| formula | space group | system | method | remark | result | lab value |
|---|---|---|---|---|---|---|
| hexagonal B1 Fe1 Ir2 | P63/mmc | (20-23) slab | r2SCAN meta-GGA | - | surface energy γ 2.31 J/m2 | - |
| triclinic MgSO3·5H2O | P-1 | - | HSE06 hybrid DFT | - | calculated band gap 6.54 eV | - |
| rhombohedral Li1 Se1 Te1 Y1 | R3m | - | diffusion Monte Carlo on cohesion (with LDA's fixed nodes) | - | E_coh (DMC) 4.52 eV/atom | - |
| tetragonal Fe1 Si1 | P4/mmm | - | r2SCAN meta-GGA | the magnetic order is undecided | magnetic moment per atom 0.00 μB per atom | Fe1 Si1 (phase not stated): saturation moment per atom 0.1 μB (5 K, disordered alloy, per Fe atom, magnetisation measurements) |
| monoclinic Gd1 Hf1 Li1 O4 | P2/c | - | r2SCAN meta-GGA | - | calculated density 7.83 g/cc; formation energy ΔEcp relative to the most competing phases 71 meV per atom; atomization energy per atom 6.71 eV/atom | - |
| LiBa4MnWTeO12 | R3m | - | r²SCAN+U | - | volume per atom 14.0 Å^3/atom | - |
| cubic Be1 Te1 | F-43m | - | r2SCAN meta-GGA | - | formation energy per atom -0.47 eV/atom | - |
| tetragonal Al1 N3 O1 Th2 | I4mm | - | r2SCAN meta-GGA | - | compression modulus 200 GPa | - |
| Ta2RhZn | P4mm | no spin | r2SCAN meta-GGA | - | calculated density 13.82 g/cc; atomization energy per atom 5.96 eV/atom; density of states at the Fermi energy 0.64 per eV per atom | - |
| tetragonal Ag2 Cl4 Hg1 Zn1 | I-42m | - | r2SCAN meta-GGA | - | high-frequency dielectric constant ε∞ 3.65; minimum optical phonon frequency at q = 0 -33 cm-1; highest zone-centre phonon wavenumber with the longitudinal-optical (LO) correction 300 cm-1 | - |
| rhombohedral B3 Ho1 O6 | R-3 | - | r²SCAN+rVV10 | - | modulus of rigidity 12 GPa; E 32 GPa | - |
| tetragonal Fe1 Mg1 Mn1 S3 | P4/nmm | - | r²SCAN+rVV10 | - | formation energy per atom -1.09 eV/atom | - |
| Ba2Sb | I4/mmm | (100) surface | r²SCAN+rVV10 | - | surface energy γ 0.55 J/m2 | - |
| monoclinic Pd1 Si6 | P21/m | - | r2SCAN meta-GGA | - | magnetic moment per atom 0.00 μB per atom | - |
| monoclinic Ga1 O8 Ta1 Ti2 | P2/m | - | r2SCAN meta-GGA | - | electronic part of the relative permittivity at the r²SCAN level 5.37 | - |
| hexagonal O2 Sr1 | P63/mmc | (21-30) slab | r2SCAN meta-GGA | perhaps lowered by a distortion | surface energy γ 0.33 J/m2 | - |
| cubic B6 Mn4 O12 Te1 | I-43m | (310) slab | r²SCAN+U | may be polar | surface energy γ 0.97 J/m2 | - |
| CuSc2O4 | P21/c | - | r2SCAN meta-GGA | the magnetic order is undecided | maximum atomic magnetic moment μ_max 0.65 μB; magnetic polarization J 0.15 T; energy by which FM order is favored over the best competing order 0.0 meV per magnetic atom | - |
| rhombohedral Ba2 I1 Sb1 | R-3m | - | diffusion Monte Carlo on cohesion (with LDA's fixed nodes, against r²SCAN) | - | diffusion Monte Carlo correction to the cohesive energy 0.00 eV/atom | - |
| Mg2CdTe3 | Cc | - | r²SCAN+rVV10 | - | calculated density 4.46 g/cc; formation energy ΔEcp relative to the most competing phases 2 meV per atom; atomization energy per atom 2.94 eV/atom | - |
| Cs3RuO2 | P42/mnm | - | r2SCAN meta-GGA | - | calculated density 4.85 g/cc; atomization energy per atom 3.24 eV/atom | - |
| tetragonal Au1 Lu1 Ru1 Sc1 | P4/nmm | - | DFT (PBEsol) | - | calculated density 11.69 g/cc; formation energy ΔEcp relative to the most competing phases 16 meV per atom; density of states at the Fermi energy 0.50 per eV per atom | - |
| triclinic Cu3 O5 Sn1 | P1 | - | r²SCAN+rVV10 | - | maximum atomic magnetic moment μ_max 0.60 μB; magnetic polarization J 0.00 T; energy by which FM order is favored over the best competing order -70 meV per magnetic atom | - |
| hexagonal Ba1 Bi1 | P63/mmc | - | r2SCAN meta-GGA | - | volume per atom 45.6 Å^3/atom | - |
| cubic Al1 Pt1 Si1 | F-43m | - | r2SCAN meta-GGA | - | volume per atom 16.2 Å^3/atom | - |
| monoclinic Mo2 O6 Sn1 | P21/c | - | r²SCAN+U+rVV10 | - | formation energy per atom -2.03 eV/atom | - |
| trigonal C2 Ca2 Ga1 N5 | P3 | - | r2SCAN meta-GGA | - | volume per atom 13.9 Å^3/atom | - |
| trigonal In1 O1 W1 | P-3 | - | r2SCAN meta-GGA | - | formation energy per atom -0.95 eV/atom | - |
| tetragonal Ac2 Cu1 Fe1 O6 | I4/m | - | r²SCAN+U | - | calculated density 9.03 g/cc; formation energy ΔEcp relative to the most competing phases -16 meV per atom | - |
| monoclinic Cu1 Mg3 Ni2 O6 | Cm | - | r²SCAN+U | - | formation energy per atom -2.04 eV/atom | - |
| Cu4Fe2O5 | Pc | - | r²SCAN+U | - | modulus of rigidity 14 GPa; E 39 GPa | - |
| Be4Ge5Sb6Se | F-43m | - | HSEsol | - | calculated band gap 0.52 eV | - |